First-principles data

* Sc5Hf3O8 (R-3m): DFT (PBEsol) cell volume per atom 11.0 Å³ per atom
* SrCdH4F8 (F222, No. 22): hybrid DFT (HSE06) cell volume per atom 11.6 Å³ per atom